First-principles data

compound, space group, case, functional, remark, result
"hydroxylated monoclinic HfO2(-111), with 2.3 terminal OH and 2.3 bridging OH per nm²", -, "reaction O-Hf(NMe2)3* + O3 → O-Hf(NMe2)2(NMeCH2-OOOH)* (oxidant's insertion; following O-H* + Hf(NMe2)4 → O-Hf(NMe2)3* + HNMe2; the grafted Hf is bonded to two O of the surface), 1.31 nm² cell", ωB97M-V//r²SCAN+rVV10, not checked against measurements, reaction energy (from the separated reactants to the product) -2.70 eV
gaseous ClO2F⁺, -, "doublet, in loosely held pieces, cation of: fluorodioxochlorine", ωB97X-D3(BJ), -, Hirshfeld charge on the Cl atom 0.85 e; Hirshfeld charge on each O atom 0.04 e; Hirshfeld charge on the F atom 0.06 e; Hirshfeld spin population on the Cl atom 0.00; Hirshfeld spin population on each O atom 0.00; Hirshfeld spin population on the F atom 1.00
amorphous InGaZnO4, -, "In atom (neighbours O at 2.13, 2.17, 2.19, 2.20 and 2.26 Å; H at 1.97 Å; nearest metal Zn at 3.14 Å; 1.97 Å from the defect) at an O vacancy holding one H (charge +1; as H on metal; the missing O was bonded to 3 In and 1 Ga; nearest metals In at 2.1 Å, In at 2.2 Å, Ga at 2.3 Å, In at 2.3 Å and Ga at 3.3 Å)", r²SCAN ΔSCF, "not checked against measurements; a learned potential made the glass; without the cell's charged background, about 0.2 eV higher per unit of positive charge", core-level In 3d binding-energy shift (relative to its element's mean in the defect-free film) 0.07 eV
"monoclinic β polymorph of Ga2O3 (C2/m) with Ga-site In doping (site fraction 8.33%, dopant density 3.2×10²¹/cm³)", -, "periodic supercell, dopant charge state q = 0, site next to 6 O, undoped r2SCAN cell parameters, SOC not included", TASK on r²SCAN geometries, not checked against measurements, "dopant scattering potential for electrons (rms matrix element times cell volume, between states 0.87 Å⁻¹ apart and 1.74 eV from the band edge) 19 eV Å³"
free-standing fluorite (Fm-3m) CeO2(111) slab with 5 cation layers, -, H2O uptake: 3 per 51 Å² per face, r²SCAN+rVV10, not checked against measurements; sensitive to the arrangement of H, mean bond length of O bound to 3 cations (at the face with the higher vacuum level) 2.29 Å; mean Bader charge of O bound to 3 cations (at the face with the higher vacuum level) -1.16 e; mean bond length of O bound to 4 cations (at the face with the higher vacuum level) 2.35 Å; mean Bader charge of O bound to 4 cations (at the face with the higher vacuum level) -1.18 e; mean bond length of OH bound to 1 cation (at the face with the higher vacuum level) 2.36 Å; mean Bader charge of OH bound to 1 cation (at the face with the higher vacuum level) -0.68 e
m-ZrO2, -, "H in an interstitial position (H_i), total spin moment of 0 μB in the +1 charge state and 1 μB in the 0 charge state", HSE06, one charge is never the lowest (negative U); from an extrapolated curve; such values missed their lab check, "relaxation energy (charge 0, from the geometry of charge +1) 0.65 eV; Huang Rhys factor (charge 0, from the geometry of charge +1) 13"
Ge4 Na3 Pt4, "I-43m, #217", relaxed using the r2SCAN functional, LAK + Boltzmann transport with a constant mean free path, the same calculation in r2SCAN missed its lab check, apparent carrier density from the size of the mean Hall coefficient at 295 K 2.68 ×10²² cm⁻³; Hall mobility at 295 K per nm of mean free path 0.931 cm²/(V s)
the gas-phase dissociative electron attachment e⁻ + SnMe3F → SnMe3 + F⁻, -, -, B2GP-PLYP-D3(BJ)//ωB97X-D3(BJ), not checked against measurements, thermochemical threshold energy at 0 K 1.95 eV
SnF4(001) surface, -, "reaction Sn* + 4 F* + 3 Sn(acac)2(g) → Sn vacancy + SnF(acac)3(g) + 3 SnF(acac)(g) at a top Sn atom (originally bonded to 6 F), 1.65 nm² surface cell", HSE06-D3(BJ)//r²SCAN+rVV10, r2SCAN+rVV10 missed its lab check on which materials etch, overall reaction energy per atom removed 3.17 eV
the reaction Ti(NH2)CpCl* → TiCp(NH)Cl* + H* on N/Ti-terminated TiN(100), -, -, r²SCAN+rVV10//rev-vdW-DF2, the same calculation in rev-vdW-DF2 missed its lab check, activation barrier from the adsorbed reactant 1.06 eV
the reaction CH2C(O)CCHCHC* + O* → CHC(O)CCHCHC* + OH* on Rh(211), -, -, r²SCAN+rVV10//rev-vdW-DF2, the same calculation in rev-vdW-DF2 missed its lab check; the slab's lower magnetic state isn't used, activation barrier from the separately adsorbed reactants 1.38 eV
surface reaction cyclo[CCCH2CCHCHCHCH](ads) → cyclo[CCCH2CCCHCHCH](ads) + H(ads) on IrAl(110) with mixed Al/Ir termination, -, -, rev-vdW-DF2, this method missed its lab check, activation barrier from the adsorbed reactant 0.86 eV